{"formula": "hexagonal Be(0001)/tetragonal Sr2ZnN2(001) interface", "xc": "r2SCAN+rVV10 with HSE06 band edges", "remark": "this method failed a lab check: a barrier's change between two metals on one substrate", "electron injection barrier [eV]": 1.28, "hole injection barrier [eV]": 0.34}
{"formula": "Au3In/AlSb(001) stack", "xc": "r2SCAN with HSE06 band edges", "remark": "this method failed its lab check", "electron injection barrier [eV]": 1.12, "hole injection barrier [eV]": 0.45}
{"formula": "Zr2Ni/BP(110) stack", "xc": "r2SCAN with HSE06 band edges", "remark": "this method failed its lab check", "electron injection barrier [eV]": 1.16, "hole injection barrier [eV]": 0.78}
{"formula": "B2 ThTe(110)/cubic C(111) interface", "xc": "r2SCAN+rVV10 with HSE06 band edges", "remark": "this method failed a lab check: a barrier's change between two metals on one substrate", "electron injection barrier [eV]": 3.79, "hole injection barrier [eV]": 1.52}